Computed values

* polar orthorhombic (Pca21) ZrO2 with Sr on 6.25% of the cation sites and Nb on 12.5% of the cation sites, stress-free, one quasi-random Zr26Nb4Sr2O64 cell: r²SCAN+rVV10 mean Born effective charge of Nb 6.25 e, mean Born effective charge of Zr 5.42 e, mean Born effective charge of Sr 2.65 e, mean Born effective charge of O -2.68 e